r2SCAN+rVV10 on rev-vdW-DF2 geometries gives an ordered monolayer of the thiol C12H10S (R-SH → RS* + ½ H2, R = biphenyl-4-yl) on (0001) face of bare cobalt (remark: not checked against measurements; a small difference, which magnifies errors) a ΔE per added molecule (3.17 → 3.81 molecules/nm², ΔE < 0 favorable) of -1.9 eV and a ΔE per added molecule (3.81 → 4.76 molecules/nm², ΔE < 0 favorable) of -2.3 eV.

BEEF-vdW on rev-vdW-DF2 geometries predicts that an ordered monolayer of the phosphonic acid C11H23O3P (R-PO(OH)2 → RPO3H* + H*, R = undec-10-enyl, H* on a surface anion) on clean TiO2 anatase (101) (remark: not checked against measurements; a small difference, which magnifies errors; at one density or more, protons moved, so the layer isn't quite the equation's product) has a ΔE per added molecule (3.45 → 5.17 molecules/nm², ΔE < 0 favorable) of -1.0 eV.

rev-vdW-DF2 gives an ordered monolayer of the sulfonic acid C6H6O3S (R-SO3H → RSO3* + H*, R = phenyl, H* on a surface anion) on adsorbate-free RuO2(110) (remark: not checked against measurements; r2SCAN+rVV10's magnetism here may be an artefact; a small difference, which magnifies errors; at one density or more, not every molecule is bonded to the surface; at one density or more, without spin, though the layer may be magnetic) a ΔE per added molecule (3.40 → 5.10 molecules/nm², ΔE < 0 favorable) of 0.4 eV.

rev-vdW-DF2 predicts that an ordered monolayer of the phosphonic acid C4H11O3P (R-PO(OH)2 → RPO3* + H2, R = butyl) on (111) face of bare aluminum (remark: not checked against measurements; a thicker slab binds a little more weakly; a small difference, which magnifies errors; at one density or more, the molecules pull a cation off the surface, and may etch it) has a ΔE per added molecule (4.15 → 4.84 molecules/nm², ΔE < 0 favorable) of -8.2 eV.

r2SCAN+rVV10 on rev-vdW-DF2 geometries gives an ordered monolayer of the sulfonic acid C12H26O3S (R-SO3H → RSO3* + ½ H2, R = dodecyl) on (111) face of bare nickel (remark: not checked against measurements; a small difference, which magnifies errors) a ΔE per added molecule (3.21 → 3.85 molecules/nm², ΔE < 0 favorable) of -2.1 eV and a ΔE per added molecule (3.85 → 4.81 molecules/nm², ΔE < 0 favorable) of -2.3 eV.

rev-vdW-DF2 predicts that an ordered monolayer of the thiol C10H5F17S (R-SH → RS* + H*, R = 1H,1H,2H,2H-perfluorodecyl, H* on a surface anion) on clean α-Al2O3(1-102) surface (remark: not checked against measurements; a small difference, which magnifies errors) has a ΔE per added molecule (2.05 → 2.74 molecules/nm², ΔE < 0 favorable) of -1.9 eV and a ΔE per added molecule (2.74 → 3.08 molecules/nm², ΔE < 0 favorable) of -0.8 eV.

rev-vdW-DF2 predicts that an ordered monolayer of the amine C4H11N (R-NH2 → RNH2*, R = butyl) on bare tetragonal SrTiO3(001), SrO-ended (remark: not checked against measurements; a small difference, which magnifies errors) has a ΔE per added molecule (3.30 → 4.95 molecules/nm², ΔE < 0 favorable) of -1.0 eV.

BEEF-vdW on rev-vdW-DF2 geometries predicts that an ordered monolayer of the carboxylic acid C13H10O2 (R-COOH → RCOO* + ½ H2, R = biphenyl-4-yl) on (111) face of bare gold (remark: not checked against measurements; without the herringbone reconstruction; a small difference, which magnifies errors) has a ΔE per added molecule (3.43 → 3.92 molecules/nm², ΔE < 0 favorable) of -0.6 eV and a ΔE per added molecule (3.92 → 4.58 molecules/nm², ΔE < 0 favorable) of -0.4 eV.

rev-vdW-DF2 gives an ordered monolayer of the phosphonic acid C11H23O3P (R-PO(OH)2 → RPO3H* + H*, R = undec-10-enyl, H* on a surface anion) on adsorbate-free AlN(10-10) (remark: not checked against measurements; a small difference, which magnifies errors; at one density or more, protons moved, so the layer isn't quite the equation's product) a ΔE per added molecule (2.59 → 3.24 molecules/nm², ΔE < 0 favorable) of -7.5 eV.

BEEF-vdW on rev-vdW-DF2 geometries predicts that an ordered monolayer of the carboxylic acid C13H10O2 (R-COOH → RCOO* + ½ H2, R = biphenyl-4-yl) on adsorbate-free RuAl(110) (remark: not checked against measurements; r2SCAN+rVV10's magnetism here may be an artefact; a small difference, which magnifies errors) has a ΔE per added molecule (3.19 → 3.99 molecules/nm², ΔE < 0 favorable) of -2.9 eV.

BEEF-vdW on rev-vdW-DF2 geometries gives an ordered monolayer of the phosphonic acid C8H19O3P (R-PO(OH)2 → RPO3H* + H*, R = octyl, H* on a surface anion) on bare β-Ga2O3(010) (remark: not checked against measurements; the uncoated surface has a lower, rebuilt form; a small difference, which magnifies errors; at one density or more, protons moved, so the layer isn't quite the equation's product; at one density or more, includes a rearrangement of the surface) a ΔE per added molecule (1.46 → 2.91 molecules/nm², ΔE < 0 favorable) of -3.0 eV and a ΔE per added molecule (2.91 → 4.37 molecules/nm², ΔE < 0 favorable) of -2.1 eV.

rev-vdW-DF2 predicts that an ordered monolayer of the thiol C7H8S (R-SH → RS* + ½ H2, R = benzyl) on bare Cu(100) (remark: not checked against measurements; without the metal adatoms that real thiolates bind; a small difference, which magnifies errors) has a ΔE per added molecule (3.94 → 4.51 molecules/nm², ΔE < 0 favorable) of -1.4 eV and a ΔE per added molecule (4.51 → 5.26 molecules/nm², ΔE < 0 favorable) of -0.9 eV.

BEEF-vdW on rev-vdW-DF2 geometries predicts that an ordered monolayer of the phosphonic acid C6H2F5O3P (R-PO(OH)2 → RPO3H* + ½ H2, R = pentafluorophenyl) on bare Ag(111) (remark: not checked against measurements; a small difference, which magnifies errors) has a ΔE per added molecule (2.78 → 3.47 molecules/nm², ΔE < 0 favorable) of -1.1 eV and a ΔE per added molecule (3.47 → 3.97 molecules/nm², ΔE < 0 favorable) of -1.5 eV.

rev-vdW-DF2 gives an ordered monolayer of the carboxylic acid C19H38O2 (R-COOH → RCOO* + ½ H2, R = octadecyl) on bare Pt(111) (remark: not checked against measurements; a small difference, which magnifies errors) a ΔE per added molecule (3.75 → 4.28 molecules/nm², ΔE < 0 favorable) of -2.2 eV and a ΔE per added molecule (4.28 → 5.00 molecules/nm², ΔE < 0 favorable) of -1.1 eV.

r2SCAN+rVV10 on rev-vdW-DF2 geometries gives an ordered monolayer of the silanetriol C6H8O3Si (O-H* + R-Si(OH)3 → O-Si(OH)2R* + H2O, R = phenyl) on hydroxylated rutile SnO2(110), with 4.7 terminal OH and 4.7 bridging OH per nm² (remark: not checked against measurements; sensitive to the slab's thickness; the silanes aren't cross-linked; a small difference, which magnifies errors; at one density or more, includes a rearrangement of the surface) a ΔE per added molecule (3.11 → 4.66 molecules/nm², ΔE < 0 favorable) of 0.0 eV.

r2SCAN+rVV10 on rev-vdW-DF2 geometries gives an ordered monolayer of the thiol C10H5F17S (R-SH → RS* + ½ H2, R = 1H,1H,2H,2H-perfluorodecyl) on bare Nb(110) (remark: not checked against measurements; a small difference, which magnifies errors) a ΔE per added molecule (2.61 → 3.26 molecules/nm², ΔE < 0 favorable) of -4.0 eV and a ΔE per added molecule (3.26 → 3.72 molecules/nm², ΔE < 0 favorable) of -3.8 eV.